DFT results

At the HSE06 level, the carbon-zirconium pair ($\mathrm{C_{O}}$–$\mathrm{Zr_{Hf}}$) in ferroelectric orthorhombic HfO$_{2}$ (charge -1, spin 1/2, on the O site with 4 Hf at a mean 2.18 Å, about C1 symmetry, nucleus: Hf with 7 O at 2.04 to 2.25 Å, 4.22 Å from the atom with the most spin) (remark: this charge is never the stable one; the electron may be partly the host's own; the isotropic part lacks core polarization) shows an isotropic ¹⁷⁷Hf hyperfine coupling a of 9.62 MHz and an axial ¹⁷⁷Hf hyperfine coupling b (A∥ = a + 2b) of 0.58 MHz.